| Compound | Case | Functional | Partial charge of the reacting Ru atom at the transition state from Bader analysis [e] | Partial charge of the reacting W atom at the transition state from Bader analysis [e] | Partial charge of the reacting F atom at the transition state from Bader analysis [e] |
|---|---|---|---|---|---|
| Ru(0001) (clean surface) | reaction WF6 → WF5* + F*, simulation cell cross-section 1.01 nm² | r2SCAN+rVV10 | -0.15 | 2.65 | -0.68 |